Formula & Space group & System & Method & Lattice thermal conductivity along c at 300 K by the Boltzmann equation in HSE06 [W/(m K)] \\
\hline
AlWO4 & C2/m, monoclinic & temperature: 300 & HSE06 & 25.89 \\